Simulation summary

Crystal & Case & Functional & Remark & I$_{IR}$ per cell (E ⊥ surface) [km/mol] \\
\hline
otherwise clean Si(001)-2×1 & band of the scissor of SiH2 bonded to Ge and Si (one mode per cell) at the reacting site before the step SiH2* → SiH* + H* (bridging neighbouring atoms of two dimers in one row (Si and Ge)), 2.4 nm² cell & r²SCAN+rVV10 & not checked against measurements; this method's intensities are noisy on Si and Ge, and weak ones by twofold or more & 37 \\
Q³ α-cristobalite SiO$_{2}$(101) surface (4.9 SiOH nm⁻²) & band of the O-H stretch of weakly hydrogen-bonded OH bonded to Si (the higher in wavenumber of 2 such; one mode per cell) at the reacting site before the step Hf-O-H* + HfCl4 → Hf-O-HfCl3* + HCl (earlier: HfCl4 binds at O-H and loses Cl as HCl, then H2O replaces the grafted group's Cl with OH, releasing HCl (three times)), 1.6 nm² surface cell & r²SCAN+rVV10 & not checked against measurements & 15 \\